## YSc6InN8 (space group R3m), neutral N vacancy (site 6 of 8), 48-atom cell
GGA-PBEsol results
computed gap between the highest occupied and lowest unoccupied levels: 0.000 eV

## monoclinic ordered In₀.₂₅Al₀.₇₅N (space group #6), neutral nitrogen vacancy defect (site 4 of 8), 32-site supercell
GGA-PBEsol results
remark: doubtful
total spin magnetic moment of the cell: 0.406 μ_B
highest spin moment of any atom: 0.018 μ_B

## tetragonal Nb₅S₂(110) surface (space group #139), 4.7 Å thick film
GGA-PBEsol results
electron work function: 4.02 eV

## trigonal Sc₃AsS₂ (space group #164), phosphorus substitutional on arsenic, site fraction 1/4
PBEsol+SOC results
substitution energy: -0.41 eV

## orthorhombic FeAl(001) surface (space group #74), 16.3 Å thick film
r²SCAN results
net magnetization: 1.17 μB/atom

## rhombohedral SrTiF₆ (space group #166)
r2SCAN+D3(BJ)-ATM results
volume: 12.8 Å³/atom

## rhombohedral SrBi₂ZrO₆ (space group #146)
r²SCAN results
remark: doubtful: two programs disagree under PBEsol
directionally averaged hole effective mass (harmonic mean): 3.349 mₑ

## orthorhombic Cd₂HgTe₃(100) surface (space group #31), 6.9 Å thick film
r2SCAN+rVV10 results
ionization potential: 5.32 eV

## monoclinic Ti₃Nb₂Cr₂ (space group #12)
MACE-MPA-0 (machine-learned potential) results
formation energy: 0.07 eV/atom

## hexagonal Nb₂NiAl₃ (space group #194), neutral antisite aluminum on the nickel sublattice, 36-site supercell
GGA-PBEsol results
remark: doubtful: the average over energy may be far from the value at the Fermi level itself, and can even change the other way
electronic DOS in a window of about ±0.4 eV centered on the Fermi energy: 0.419 states/eV per atom

## Ti2MoC2Si (space group P-6m2)
BEEF-vdW results
electronic DOS in a window of about ±0.4 eV centered on the Fermi energy: 0.432 states/eV per atom

## Cu2HfAs2 (space group P-3m1)
TM results
electronic DOS in a window of about ±0.4 eV centered on the Fermi energy: 0.196 states/eV per atom